Calculated properties

Formula  Space group  System  Theory  Result
Co₄Pd₄Pt₅  I4/m, #87  -  EAM (force field)  elastic constant C44 99.24 GPa; Poisson's ratio (Hill average) 0.370; longitudinal speed of sound in a polycrystal 4.744 km/s; transverse speed of sound in a polycrystal 2.156 km/s; elastic Debye temperature 302.7 K
CaI₆K₂Pb  Fm3̄m, #225  on the lattice of K2CaPbBr6  PBEsol+D3(BJ)  hole mass (harmonic mean over directions) 0.860 m_e
NpF3  P63/m  -  HISS  calculated band gap 4.73 eV
Co₄Fe₃Si  I4/mmm, #139  -  PBEsol  transverse speed of sound in a polycrystal 3.336 km/s; elastic Debye temperature 503.1 K